Computed values

dissociation of adsorbed N$_{2}$ into 2 N adatoms on Ir(111) with NH preadsorbed at 7.8 nm⁻², 1.03 nm² cell
functional: harmonic transition-state theory on r²SCAN+rVV10//rev-vdW-DF2
remark: the same calculation in rev-vdW-DF2 missed its lab check on clean surfaces' barriers; the layer rearranges into a higher form than its reference, and a lower one may exist; the layer has a lower arrangement that the search missed
log10 of the forward rate constant in s⁻¹ (200 °C): -26.2
log10 of the forward rate constant in s⁻¹ (300 °C): -19.5
log10 of the forward rate constant in s⁻¹ (400 °C): -14.8

purple gold (No. 225), vacancy-mediated migration of Si, on Al's site, paired with a vacancy of Al
functional: r2SCAN
remark: this method missed its lab check
activation energy of diffusion at a fixed vacancy concentration: 1.14 eV

alpha-quartz silicon dioxide (No. 154), Sn–H complex (Sn$_{\mathrm{Si}}$–H$_{\mathrm{i}}$), in its lowest form at each charge
functional: DD-r²SCAN
remark: depends on the cell's size; not checked against measurements
lowest principal value of the elastic dipole (positive if it expands the crystal) (charge -1, Fermi level at the valence band top): 5.7 eV
middle principal value of the elastic dipole (positive if it expands the crystal) (charge -1, Fermi level at the valence band top): 8.4 eV
highest principal value of the elastic dipole (positive if it expands the crystal) (charge -1, Fermi level at the valence band top): 18.1 eV

pristine MgO(100), one impact of a neutral 25 eV Ar atom, incident along the normal, aimed at a point 0.1 Å from the middle of the widest gap between the top atoms, on a line that passes 1.40 Å from O at the top and 1.45 Å from Mg at the top, slab at 0 K, at the moment of the greatest force on the projectile
functional: r²SCAN+rVV10 on r²SCAN geometries
remark: not checked against measurements; one trajectory, not a mean
potential energy (relative to the slab at rest and the projectile far away): 11.45 eV

non-crystalline In-Ga oxide of metal composition In:Ga = 1:5, O atom (bonded to 3 Ga at 1.87 to 1.97 Å), defect-free, quenched sample 7
functional: HSE06 on r²SCAN geometries
remark: such values missed their lab check; a learned potential made the glass
quadrupole coupling C_Q of ¹⁷O: 4.65 MHz

gaseous NiF(dmap), name: (1-dimethylamino-2-propoxo)fluoronickel
functional: binary-encounter-Bethe (BEB) theory on G0W0 levels//ωB97X-D3(BJ)
remark: not checked against measurements
total electron-impact ionization cross section at 70 eV: 21.2 Å²
total electron-impact ionization cross section at 100 eV: 21.7 Å²
total electron-impact ionization cross section at 200 eV: 18.7 Å²
total electron-impact ionization cross section at 500 eV: 11.9 Å²
total electron-impact ionization cross section at 1000 eV: 7.43 Å²

aqueous oxidation of the Ge-Si bond of Ge(OH)-Si at a corner of a ten-atom cage cut from silicon and capped with H, as on a (111) face, with Si elsewhere (a cluster model of SiGe) by H2O2, 3 further explicit waters, etchant at 1 mol/L, multistep oxidation
functional: r²SCAN-D4/SMD//B3LYP-D4
remark: this method missed its lab check
Gibbs energy of the reactant complex relative to the separated reactants (25 °C): 16.9 kJ/mol
Gibbs energy of the first transition state relative to the separated reactants (Si-O forms and 3 H transfers, 25 °C): 57.6 kJ/mol
Gibbs energy of the first intermediate relative to the separated reactants (with the bond whole, 25 °C): 56.4 kJ/mol
Gibbs energy of the second transition state relative to the separated reactants (Ge-Si breaks, 25 °C): 74.1 kJ/mol
Gibbs energy of the second intermediate relative to the separated reactants (with the bond broken and nothing in its place, 25 °C): 58.5 kJ/mol
Gibbs energy of the third transition state relative to the separated reactants (Ge-O forms, O-O breaks and 2 H transfers, 25 °C): 58.4 kJ/mol

HZO (No. 7), vacancy–H complex (Va$_{\mathrm{O}}$–H$_{\mathrm{i}}$), on the O site with 1 Hf + 2 Zr neighbours at a mean 2.11 Å, net spin 0 μB at charge -1 and 1 μB at charge -2, in a metastable form at charge -1
functional: r2SCAN
mass-weighted displacement ΔQ between the charge states (-1/-2): 2.97 amu^½ Å
largest displacement of an atom between the charge states (-1/-2): 0.22 Å

diamond-cubic Ge (Fd-3m), interstitial vanadium (V, which isn't a vacancy), in its lowest form at each charge
functional: DD-r²SCAN
relaxation volume (charge +2, Fermi level at the valence band top): 14.4 Å³
relaxation volume (charge +2, Fermi level at the conduction band bottom): 29.9 Å³
slope of the formation energy with tensile biaxial strain in the (001) plane (charge +2, Fermi level at the valence band top): -87 meV/%
slope of the formation energy with tensile strain under uniaxial stress along [110] (charge +2, Fermi level at the valence band top): -43 meV/%

metallic rhodium (No. 225), (111) cleavage through a layer of substitutional Nb on Rh sites, 4.0 Nb per nm² or 1 per 4 primitive cells of the plane, neutral cell, cut between atomic planes 2.19 Å apart
functional: RPBE on rescaled r²SCAN geometries
remark: not checked against measurements; may be of another magnetic state
relaxed work of separation (both faces together): 3.91 J/m²

atomic oxygen adsorbed on molybdenum (321) with C$_{6}$H$_{6}$ preadsorbed at 1.2 per nm², 1.67 nm² cell
functional: rev-vdW-DF2
remark: this method missed its lab check on clean surfaces
formation energy (against H2O(g) and H2(g)): -1.97 eV

hydroxylated monoclinic HfO2(-111), with 2.3 terminal OH and 2.3 bridging OH per nm², adsorbed product of the step O-H* + Ta(NtBu)(NEt2)3 → O-Ta(NtBu)(NEt2)2* + HNEt2, coverage 0.76 per nm²
functional: r²SCAN on r²SCAN+rVV10 geometries
remark: the product may have lower forms
shift of the vacuum level by the adsorbate (relative to the adsorbate-free surface): -0.82 eV

elementary step SiHCl$_{3}$* → SiHCl$_{2}$* + Cl* on the Si termination of TaSi$_{2}$(10$\bar{1}$2) at 7.9 nm⁻² Br precoverage, 1.53 nm² cell
functional: harmonic transition-state theory on r²SCAN+rVV10//rev-vdW-DF2
remark: the same calculation in rev-vdW-DF2 missed its lab check on clean surfaces' barriers; the surface itself rearranges; the layer has a lower arrangement that the search missed; the layer rearranges into a higher form than its reference, and a lower one may exist; may include a further rebuilding of the surface; only an estimate, as no saddle converged
log10 of the forward rate constant in s⁻¹ (200 °C): -17.2
log10 of the forward rate constant in s⁻¹ (300 °C): -12.2
log10 of the forward rate constant in s⁻¹ (400 °C): -8.7

vapor-phase oxidative addition (OA) step Mo(CH$_{2}$CHCHCH$_{2}$)$_{2}$ + Si$_{2}$H$_{6}$ → Mo(CH$_{2}$CHCHCH$_{2}$)$_{2}$(SiH$_{3}$)$_{2}$
functional: ωB97M-V//ωB97X-D3(BJ)
Eckart tunneling factor at the highest transition state (100 °C, triplet path): 1.4
Eckart tunneling factor at the highest transition state (200 °C, triplet path): 1.2
Eckart tunneling factor at the highest transition state (300 °C, triplet path): 1.2
Eckart tunneling factor at the highest transition state (400 °C, triplet path): 1.1

H-covered diamond(110), reaction H* + H* → H2(g) (recombinative desorption) at two bonded surface atoms (C-H and C-H), 1.07 nm² cell
functional: r²SCAN+rVV10
remark: this method missed its lab check on barriers; a spin crossing wasn't calculated; its electronic state is in doubt; the saddle may be that of another motion
activation barrier: 4.09 eV
reverse barrier (from the adsorbed products): 0.73 eV

amorphous InGaZnO_x (In/Ga/Zn molar ratio 4/1/1), In atom (bonded to 5 O; 3.46 Å from the defect) at an O vacancy (charge 0; the missing O was bonded to 4 In; nearest metals In at 1.8 Å, In at 2.1 Å, In at 2.2 Å, In at 2.8 Å and In at 3.5 Å)
functional: HSE06 on r²SCAN geometries
remark: such values missed their lab check, which had only other elements; a learned potential made the glass; includes a lasting rearrangement of the glass
quadrupole coupling C_Q of ¹¹⁵In: 328 MHz

aqueous oxidation of the Si-Si bond of SiH3-SiH3 (a cluster model of silicon) by H2O2 with HCl, 3 further explicit waters, etchant at 1 mol/L, its parts already together, multistep oxidation
functional: r²SCAN-D4/SMD//B3LYP-D4
remark: this method missed its lab check
Gibbs energy of the reactant complex relative to the separated reactants (25 °C): 33.8 kJ/mol
Gibbs energy of the intermediate relative to the separated reactants (adduct, 25 °C): 127.7 kJ/mol
Gibbs energy of the product complex relative to the separated reactants (25 °C): -465.8 kJ/mol

SnSSe (Se-Sn-S upward) on SnS$_{2}$, AbC AcB stacked heterobilayer, sites lettered from the bottom, anions in capitals, strained to a common lattice
functional: optB86b-vdW
remark: not checked against measurements
electrostatic potential step (vacuum above minus below): -211.5 mV
interlayer shear mode of rigid layers: 20.1 cm-1
interlayer breathing mode of rigid layers: 30.4 cm-1

diffusion of the pair of substitutional Ti and a vacancy on Si sites along the coincidence interface of tetragonal MoSi2(110) with Ti-terminated TiN(111), matched at 4:9 surface cells, rotated by 0.1°, TiN strained by 0.9% and 0.6%
functional: PBEsol
remark: the same calculation in r2SCAN missed its lab check; an idealized interface
migration barrier (along [-111]): 2.14 eV
migration barrier (in the plane, perpendicular to [-111]): 2.14 eV
migration barrier in the easiest direction minus the bulk's: 1.03 eV
migration barrier in the easiest direction minus the bulk's, plus the segregation energy: 0.22 eV

F-doped Σ5 (001) twist grain boundary in fcc Cu, substituting for Cu 0.6 Å from the boundary plane, one solute atom per 0.64 nm²
functional: r2SCAN
remark: this method missed its lab check
segregation energy from a substitutional site in bulk Cu (negative if bound): -0.75 eV

4-atom Co cluster on CH$_{3}$-terminated Si(111), with one CH$_{3}$ per top-layer Si atom
functional: r²SCAN+rVV10
remark: this method missed its lab check; reactions weren't searched for, so a lower one may exist
energy of a form that breaks surface bonds, relative to the lowest intact form: 0.82 eV

TiN(100) surface with one Ti atom 2.2 Å below it replaced by Nb
functional: r²SCAN+rVV10 on rescaled rev-vdW-DF2 geometries
remark: the same calculation in rev-vdW-DF2 missed its lab check on pure metals; run without spin, though it may be magnetic
substitution energy (Nb taken from solid Nb, Ti returned to solid Ti): 1.63 eV

aqueous oxidation of the Si-Si bond of Si(SiH$_{3}$)$_{2}$(OH)-SiH$_{3}$ (a silicon cluster model) by H$_{2}$O$_{2}$ with H$_{3}$O⁺, 3 further explicit waters, etchant at 1 mol/L, its parts already together, an alternative to the lowest path found, multistep oxidation
functional: PBE0-D3(BJ)/SMD//B3LYP-D4
remark: this method missed its lab check
Gibbs energy barrier at 25 °C (largest rise from the reactants or any minimum reached first): 115.2 kJ/mol

zinc(II) oxide, Cu–S complex (Cu$_{\mathrm{Zn}}$–S$_{\mathrm{O}}$), charge +2, spin 1/2, about C1 symmetry, nucleus: S with 1 O at 1.65 Å, 1 Cu at 2.18 Å and 2 Zn at 2.38 to 2.41 Å, part of the defect, 2.18 Å from the atom with the most spin
functional: r²SCAN on HSE06 geometries
remark: the isotropic part lacks core polarization
isotropic ³³S hyperfine coupling a: 46.4 MHz
axial ³³S hyperfine coupling b (A∥ = a + 2b): 24.9 MHz

aluminum nitride, Ti substitutional on Al, net spin 0 μB at charge +1 and 1 μB at charge 0
functional: DD-r²SCAN
remark: such values missed their lab check
vertical emission energy if radiative (electron capture at charge +1): 1.81 eV
vertical photoionization energy (electron release from charge 0): 3.64 eV
vertical emission energy if radiative (hole capture at charge 0): 3.01 eV
vertical photoionization energy (hole release from charge +1): 4.84 eV

zincblende SiGe, B–P complex (B$_{\mathrm{Ge}}$–P$_{\mathrm{Ge}}$), an ordered alloy, charge 0, Cs symmetry
functional: RPBE at r²SCAN's lattice
mean distance from B to 4 Si neighbours (for the defect's B, 64-site cell, one k-point): 2.092 Å
mean distance from P to 4 Si neighbours (for the defect's P, 64-site cell, one k-point): 2.379 Å

α-Al$_{2}$O$_{3}$(0001) (hydroxylated, bridging OH: 15.3 nm⁻²), band of the bend of OH bonded to two Al and Mo (one mode per cell) at the reacting site before the step O-H* + (O)2MoF4* → (O)3MoF3* + HF (earlier: MoF6 binds at O-H and loses F as HF, then the grafted group loses F as HF to another O-H), 1.4 nm² cell
functional: PBEsol
remark: not checked against measurements; less sure, as it couples to atoms that were held
infrared intensity (per cell, field normal to the surface): 13 km/mol

gas-phase ligand metathesis Rh(hfac)(CO)2 + AlCl3 → RhCl(CO)2 + Al(hfac)Cl2, hfac: hexafluoroacetylacetonate
functional: ωB97X-D3(BJ)
Rh-O distance (reacting bond in the first reactant): 2.05 Å
Rh-O Mayer bond order (reacting bond in the first reactant): 0.74
Hirshfeld charge on the Rh in the first reactant: 0.25 e
Al-Cl distance (reacting bond in the second reactant): 2.07 Å
Al-Cl Mayer bond order (reacting bond in the second reactant): 1.27
Hirshfeld charge on the Al in the second reactant: 0.54 e

gallium(III) nitride, B–Ca complex (B$_{\mathrm{Ga}}$–Ca$_{\mathrm{Ga}}$), charge 0, Cs symmetry, local vibrational mode: the highest of 9, mainly a stretch of N-B
functional: r2SCAN
harmonic wavenumber: 1127 cm-1
harmonic wavenumber (¹⁰B in place of ¹¹B at the defect's B): 1161 cm-1
harmonic wavenumber (¹⁵N in place of ¹⁴N at an N 1.44 Å from the defect's B): 1113 cm-1

SiCl4 adsorbed on Si-terminated Mo3Si(110) precovered with 14.8 F per nm², 1.35 nm² cell
functional: r²SCAN+rVV10//rev-vdW-DF2
remark: the same calculation in rev-vdW-DF2 missed its lab check on clean surfaces; the surface itself rearranges; the layer has a lower arrangement that the search missed; may include a further rebuilding of the surface
adsorption energy (negative if bound): -0.42 eV
change in adsorption energy from the clean surface (positive if weaker): 0.05 eV

thermal ALD of MoSi2 on Si-terminated tetragonal MoSi2(112) from Mo((CH3)3CN)2(N(CH3)2)2, then SiH4, then H2, doses: 10 Pa for 2 s then 100 Pa for 10 s then 100 Pa for 10 s, with 5 s purges
functional: a mean-field microkinetic model on rev-vdW-DF2 (worse than guessing on published processes)
remark: this model missed its lab check; growth from the precursor alone may be false; the model has no sink for the precursor's carbon, so any that stays limits growth; saturation is unsure, as dense layers rebuild the surface; no growth of MoSi2, with solid Si3N4 favoured; that may be false, as this functional puts deposition too far uphill
net Mo growth per cycle (300 °C): 0.00 atoms/nm²
net Si growth per cycle (300 °C): 0.0097 atoms/nm²

the reaction CH2CH2I* + O* → CH2ICH* + OH* on W(110)
functional: RPBE//rev-vdW-DF2
remark: not checked against measurements
reaction energy (each species adsorbed separately): 1.03 eV